Computed values

clean NiSi(010) surface (indexed in Pnma with b as the shortest axis), I atom (bonded to Si of the surface) of reacted HfI4 (split into HfI2 (on Ni and Si), I (on Ni) and I (on Si)), coverage 0.89 per nm²; r2SCAN ΔSCF on r2SCAN+rVV10 geometries (remark: its lab check passed, but had no case like this; the thin slab distorts; the surface is metastable, as it has a lower form; other products may be lower); core-level I 3d5/2 binding energy (from the Fermi level, calibrated to one measured line): 619.22 eV
clean Si-Co-Si trilayer-terminated CoSi2(111), I atom (bonded to Si) of intact adsorbed SiI4, coverage 0.91 per nm²; PBEsol ΔSCF on r2SCAN+rVV10 geometries (remark: its lab check passed, but had no case like this; at best metastable, as a reacted form is lower; a charge-transfer final state, so the main line may lie higher); core-level I 3d5/2 binding energy (from the Fermi level, calibrated to one measured line): 619.49 eV